Compound & Symmetry & System & Functional & Remark & Result & experimental value \\
\hline
MgGe2O5 & C2/c & - & DFT-r2SCAN & has imaginary modes; without LO-TO splitting & top zone-centre optical mode 895 1/cm & - \\
2H-ZnSe & - & free carriers (electrons) & HSE06+SOC & - & thermoelectric power at 900 K and a carrier density of 1e+18 cm⁻³ -385 μV/K; thermoelectric power at 900 K and a carrier density of 1e+19 cm⁻³ -198 μV/K; thermoelectric power at 900 K and a carrier density of 1e+20 cm⁻³ -66 μV/K & - \\
CrRhGeO6 & P42nm & - & r2SCAN+U & - & average second-order on-site IFC of Cr atoms 371 N/m; average second-order on-site IFC of Rh atoms 608 N/m; average second-order on-site IFC of Ge atoms 323 N/m; average second-order on-site IFC of O atoms 262 N/m & - \\
orthorhombic WBi2O6 & Pca21 & - & DFT-r2SCAN & - & one-dimensional rms displacement of Bi atoms at 0 K 0.032 angstrom; one-dimensional rms displacement of W atoms at 0 K 0.027 angstrom; one-dimensional rms displacement of O atoms at 0 K 0.059 angstrom & - \\
rhombohedral CdMgTeSe & R3m & - & r2SCAN and r2SCAN+rVV10 & signs depend on the cell's orientation & purely electronic Pockels coefficient r33 3.39 pm/V; purely electronic Pockels coefficient r22 -1.86 pm/V; purely electronic Pockels coefficient r13 -0.53 pm/V; purely electronic Pockels coefficient r51 -0.54 pm/V & - \\
tetragonal Nb3Ca2RbO10 & P4/mmm & free carriers (electrons) & r2SCAN+SOC & - & thermoelectric power at 900 K and a carrier density of 1e+18 cm⁻³ -605 μV/K; thermoelectric power at 900 K and a carrier density of 1e+19 cm⁻³ -408 μV/K; thermoelectric power at 900 K and a carrier density of 1e+20 cm⁻³ -220 μV/K; thermoelectric power at 900 K and a carrier density of 1e+21 cm⁻³ -63 μV/K & - \\
Na2Cd3(P2O7)2 & P-1 & - & DFT-r2SCAN & without LO-TO splitting & top zone-centre optical mode 1189 1/cm & - \\
D022 Al3V & - & free holes & r2SCAN+SOC & The undoped crystal's own electrons and holes change the coefficient by 10 μV/K or more up to 10²¹ per cm³ at 300 K, up to 10²¹ at 600 K and up to 10²¹ at 900 K, and the second set's often at heavier doping and lower temperature too. Those values hang on the overlap, and on giving electrons and holes the same relaxation time. HSE06 gives these bands no gap & thermoelectric power at 300 K and a carrier density of 1e+18 cm⁻³ 2 μV/K; thermoelectric power at 300 K and a carrier density of 1e+19 cm⁻³ 3 μV/K; thermoelectric power at 300 K and a carrier density of 1e+20 cm⁻³ 9 μV/K; thermoelectric power at 300 K and a carrier density of 1e+21 cm⁻³ 51 μV/K & - \\
monoclinic CaSO3 & P21/c & calculated at 600 K & DFT-r2SCAN & - & lattice thermal conductivity 1.9 W/mK; isotopically pure lattice thermal conductivity 1.9 W/mK; lattice thermal conductivity at a grain size of 100 nm 1.7 W/mK; phonon thermal diffusivity Dph 0.67 mm²/s; isochoric volumetric heat capacity 2.83 MJ/(m³ K); heat-capacity-weighted anharmonic phonon linewidth as a percentage of frequency 4.9 & - \\
monoclinic MgSrB2O5 & P21/c & calculated at 600 K & DFT-r2SCAN & - & a-axis κph within one 100 nm crystallite 1.0 W/mK; intragranular κ_lat along the b axis (grain size 100 nm) 1.7 W/mK; grain-interior phonon thermal conductivity parallel to c at 100 nm grain size 1.6 W/mK & - \\
monoclinic TaLaO4 & - & free holes & HSE06+SOC & - & max. power factor/τ (T = 300 K) 13 ×10¹⁰ W/(m K² s); max. power factor/τ (T = 600 K) 20 ×10¹⁰ W/(m K² s); max. power factor/τ (T = 900 K) 21 ×10¹⁰ W/(m K² s) & - \\
tetragonal Cd2OS & I-42d & free holes & r2SCAN+SOC & The undoped crystal's own electrons and holes change the coefficient by 10 μV/K or more up to 10¹⁸ per cm³ at 600 K and up to 10¹⁹ at 900 K, and the second set's often at heavier doping and lower temperature too. Those values, of which some even have their sign reversed, hang on the gap, and on giving electrons and holes the same relaxation time. r2SCAN usually makes a gap too narrow. HSE06 gives these bands a gap of 1.33 eV & thermoelectric power at 300 K and a carrier density of 1e+18 cm⁻³ 534 μV/K; thermoelectric power at 300 K and a carrier density of 1e+19 cm⁻³ 340 μV/K; thermoelectric power at 300 K and a carrier density of 1e+20 cm⁻³ 179 μV/K; thermoelectric power at 300 K and a carrier density of 1e+21 cm⁻³ 89 μV/K & - \\
tetragonal Sc2Gd2BaO7 & P42/mnm & - & DFT-r2SCAN & - & net magnetization 0.00 Bohr magnetons per atom & - \\
orthorhombic Al2MgO4 & Cmcm & - & DFT-r2SCAN & - & clamped-ion dielectric permittivity ε(∞) 3.09; ε0 − ε∞ 11.0; optical index n 1.76; Δn 0.024; reflectivity below the band gap 0.075; high-frequency polarizability α∞ 5.84 Å³ per formula unit & Al2MgO4 (Fd-3m): electronic permittivity 3 (square of refractive index); Al2MgO4 (cubic spinel, Fd-3m): refractive index 1.72 (ceramic) \\
monoclinic AlCa2GeP & P21/m & calculated at 600 K & DFT-r2SCAN & - & frequency below which phonons contribute 50% of κL 51 1/cm; frequency below which phonons contribute 90% of κL 183 1/cm & - \\
weberite Ca2Sb2O7 & - & calculated at 300 K & DFT-r2SCAN & - & 50% quantile of the κL-weighted phonon frequency distribution for a 100 nm grain size 98 1/cm; 90% quantile of the κL-weighted phonon frequency distribution for a 100 nm grain size 408 1/cm & - \\